compound & symmetry & case & functional & remark & enthalpy per atom referenced to the NiAs-type polymorph [meV per atom] \\
\hline
GePb & F-43m & pressure: 4.5 GPa & LDA & doubtful: it includes the strain energy of another functional's geometry & 130.0 \\